In the lab, unstrained LiCdP (half-Heusler, F-43m) shows a band gap of 1.3 eV.
Task: estimate the revPBE result for LiCdP (space group F-43m) (on the lattice of LiZnP).
Answer: calculated lowest direct band-gap energy E_dir 1.247 eV

Q: What does PET-OMat-S (machine-learned potential) give for Ni2CoRuSi8 (space group #10) (-2.4% isotropic strain within the (001) plane)?
A: The strain energy is 7.032 meV per atom and the average in-plane stress (tensile positive) is -3.269 GPa.

Task: estimate the MACE-MPA-0 (machine-learned potential) result for PdNi3Si4 (space group R3) (remark: without LO-TO splitting).
Answer: highest-frequency Γ mode without LO–TO splitting 348 1/cm

Q: What does EAM (force field) give for Cu3AgCo (space group #44) (uniaxial strain ε = -1.5% along [010]) (remark: doubtful: it relaxed to a cell whose proportions differ from the given one's by over 8%)?
A: The cell volume per atom is 13.1 Å³/atom.